Computed values

LiLaPtSn (space group F-43m), Pd substituting for Pt, 1 in 8 by HSE06 -> calculated largest gap near E$_F$ 0.836 eV, calculated E$_{LUMO}$ − E$_{HOMO}$ 0.836 eV
VLa$_2$MgO$_6$ (space group R$\bar{3}$, No. 148), neutral vanadium antisite on the La site, 30-atom cell by HISS (remark: doubtful) -> calculated largest gap near E$_F$ 3.692 eV